First-principles data

At the the single-layer tool (HSE06, on r²SCAN+D4's structure) level, Cl3NW (P-1) shows a HSE06 band gap of the free-standing monolayer of 2.94 eV.
At the the single-layer tool (HSE06, on r²SCAN+rVV10's structure) level, As2STe2 (R-3m) shows a HSE06 band gap of the free-standing monolayer of 1.38 eV.
According to the single-layer tool (HSE06, on r²SCAN+D4's structure), ordered GaSe0.5S0.5 (P-3m1) has a HSE06 band gap of the free-standing monolayer of 3.11 eV.